Compound  System  Theory  Remark  Result
2H-phase MoSe2 (P63/mmc) with 1.56% P-for-Se substitution (dopant concentration 5.0×10²⁰ cm⁻³)  bulk layered host at its undoped r2SCAN+rVV10 lattice constants, regularly spaced neutral dopants, without spin-orbit effects  TASK on r2SCAN+rVV10 geometries  not checked against measurements  energy of the conduction valley at 0.25 of the way from K to H relative to the band edge (undoped host) 0.033 eV; change on doping in the energy of the conduction valley at 0.25 of the way from K to H relative to the band edge -0.015 eV; depth of the valence valley at K below the valence band edge (undoped host) 0.330 eV; change on doping in the depth of the valence valley at K below the valence band edge 0.031 eV
2H-WSe2 (P63/mmc) with V on 3.12% of the W sites (5.0×10²⁰ cm⁻³)  bulk layered crystal, periodic array of neutral dopants, at the undoped r2SCAN+rVV10 lattice, no spin-orbit coupling  TASK on r2SCAN+rVV10 geometries  not checked against measurements  energy of the conduction valley at 0.25 of the way from K to H relative to the band edge (undoped host) 0.096 eV; change on doping in the energy of the conduction valley at 0.25 of the way from K to H relative to the band edge -0.020 eV; depth of the valence valley at K below the valence band edge (undoped host) 0.222 eV; change on doping in the depth of the valence valley at K below the valence band edge -0.040 eV
2H-phase WSe2 (P63/mmc) with 4.17% Ta-for-W substitution (dopant concentration 6.7×10²⁰ cm⁻³)  bulk layered host at its undoped r2SCAN+rVV10 lattice constants, regularly spaced neutral dopants, without spin-orbit effects  r2SCAN on r2SCAN+rVV10 geometries  not checked against measurements  energy of the conduction valley at 0.25 of the way from K to H relative to the band edge (undoped host) 0.255 eV; change on doping in the energy of the conduction valley at 0.25 of the way from K to H relative to the band edge 0.019 eV; depth of the valence valley at K below the valence band edge (undoped host) 0.225 eV; change on doping in the depth of the valence valley at K below the valence band edge -0.049 eV
2H-WSe2 (P63/mmc) with As on 6.25% of the Se sites (2.0×10²¹ cm⁻³)  bulk layered crystal, periodic array of neutral dopants, at the undoped r2SCAN+rVV10 lattice, no spin-orbit coupling  HSE06 on r2SCAN+rVV10 geometries  not checked against measurements  energy of the conduction valley at 0.25 of the way from K to H relative to the band edge (undoped host) 0.259 eV; change on doping in the energy of the conduction valley at 0.25 of the way from K to H relative to the band edge -0.023 eV; depth of the valence valley at K below the valence band edge (undoped host) 0.192 eV; change on doping in the depth of the valence valley at K below the valence band edge 0.159 eV
2H-WS2:Ta (P63/mmc, 12.5% W-site substitution, [Ta] = 2.3×10²¹ cm⁻³)  bulk layered host at its undoped r2SCAN+rVV10 lattice constants, regularly spaced neutral dopants, without spin-orbit effects  TASK on r2SCAN+rVV10 geometries  not checked against measurements  energy of the conduction valley at 0.25 of the way from K to H relative to the band edge (undoped host) 0.022 eV
2H-phase MoSe2 (P63/mmc) with 1.56% Br-for-Se substitution (dopant concentration 5.0×10²⁰ cm⁻³)  bulk layered host at its undoped r2SCAN+rVV10 lattice constants, regularly spaced neutral dopants, without spin-orbit effects  LAK on r2SCAN+rVV10 geometries  not checked against measurements  energy of the conduction valley at 0.25 of the way from K to H relative to the band edge (undoped host) 0.172 eV; change on doping in the energy of the conduction valley at 0.25 of the way from K to H relative to the band edge 0.085 eV; depth of the valence valley at K below the valence band edge (undoped host) 0.315 eV; change on doping in the depth of the valence valley at K below the valence band edge -0.010 eV
2H-phase MoSe2 (P63/mmc) with 2% Nb-for-Mo substitution (dopant concentration 3.2×10²⁰ cm⁻³)  bulk layered host at its undoped r2SCAN+rVV10 lattice constants, regularly spaced neutral dopants, without spin-orbit effects  LAK on r2SCAN+rVV10 geometries  not checked against measurements  energy of the conduction valley at 0.25 of the way from K to H relative to the band edge (undoped host) 0.172 eV; change on doping in the energy of the conduction valley at 0.25 of the way from K to H relative to the band edge 0.005 eV; depth of the valence valley at K below the valence band edge (undoped host) 0.315 eV; change on doping in the depth of the valence valley at K below the valence band edge -0.030 eV
2H-phase WSe2 (P63/mmc) with 2% Ta-for-W substitution (dopant concentration 3.2×10²⁰ cm⁻³)  bulk layered host at its undoped r2SCAN+rVV10 lattice constants, regularly spaced neutral dopants, without spin-orbit effects  TASK on r2SCAN+rVV10 geometries  not checked against measurements  energy of the conduction valley at 0.25 of the way from K to H relative to the band edge (undoped host) 0.186 eV; change on doping in the energy of the conduction valley at 0.25 of the way from K to H relative to the band edge 0.000 eV; depth of the valence valley at K below the valence band edge (undoped host) 0.222 eV; change on doping in the depth of the valence valley at K below the valence band edge -0.025 eV
2H-phase MoSe2 (P63/mmc) with 2% Ta-for-Mo substitution (dopant concentration 3.2×10²⁰ cm⁻³)  bulk layered host at its undoped r2SCAN+rVV10 lattice constants, regularly spaced neutral dopants, without spin-orbit effects  LAK on r2SCAN+rVV10 geometries  not checked against measurements  energy of the conduction valley at 0.25 of the way from K to H relative to the band edge (undoped host) 0.172 eV; change on doping in the energy of the conduction valley at 0.25 of the way from K to H relative to the band edge 0.004 eV; depth of the valence valley at K below the valence band edge (undoped host) 0.315 eV; change on doping in the depth of the valence valley at K below the valence band edge -0.036 eV
2H-WS2 (P63/mmc) with N on 2.08% of the S sites (7.7×10²⁰ cm⁻³)  bulk layered crystal, periodic array of neutral dopants, at the undoped r2SCAN+rVV10 lattice, no spin-orbit coupling  TASK on r2SCAN+rVV10 geometries  not checked against measurements  energy of the conduction valley at 0.25 of the way from K to H relative to the band edge (undoped host) 0.023 eV; change on doping in the energy of the conduction valley at 0.25 of the way from K to H relative to the band edge -0.088 eV